Compound	Space group	Case	Method	Remark	log10 of the vacancy-to-host-atom ratio at which half of the fluorine is trapped at 100 °C	log10 of the vacancy-to-host-atom ratio at which half of the fluorine is trapped at 400 °C	log10 of the vacancy-to-host-atom ratio at which half of the fluorine is trapped at 800 °C
Mo2C	Pbcn, No. 60	F bound to the Mo vacancy	RPBE on rescaled r²SCAN geometries	not checked against measurements	-31.7	-17.5	-10.9
Nb	Im-3m, No. 229	bound vacancy–fluorine pair	PBEsol on rescaled r²SCAN geometries	not checked against measurements	-25.3	-14.2	-9.1
NbN	P-6m2, No. 187	F bound to the N vacancy	PBEsol on rescaled r²SCAN geometries	not checked against measurements	-52.8	-29.6	-18.9
VN	P-6m2, No. 187	F bound to the N vacancy	r²SCAN	not checked against measurements	-77.0	-43.0	-27.3